Calculated properties

Ir$_2$Co$_2$NiAl$_5$ (space group C2/m, No. 12) / PBEsol / mean distance from the Ni site to its 14 nearest neighbours: 2.683 Å
Pd$_6$NiIn$_2$ (space group C2/m, No. 12) / PBEsol / mean distance from the Ni site to its 14 nearest neighbours: 2.873 Å